Compound; System; Functional; Remark; Intrinsic coercive field from the path's steepest slope (forward) [MV/cm]; Intrinsic coercive field from the path's steepest slope (backward) [MV/cm]
polar Pca2₁ HfO2 containing Ca on 6.25% of cation sites together with compensating O-site vacancies on 3.12% of O sites; (111) layer under equibiaxial strain of +2%, one Hf30Ca2O62 special quasi-random cell, domain-wall-free switching with interchange of spacer and polar sublayers; r2SCAN+rVV10; "this method missed its lab check; real films switch at far lower fields"; 7.9; 5.5
polar Pca2₁ Hf0.5Zr0.5O2 containing Tm on 6.25% of cation sites together with compensating O-site vacancies on 1.56% of O sites; σ = 0, Hf15Zr15Tm2O63 SQS (one configuration), homogeneous P reversal through Pbcm, O anions traversing the metal planes; r²SCAN; "the same calculation in r2SCAN+rVV10 missed its lab check; real films switch at far lower fields"; 18.1; 17.0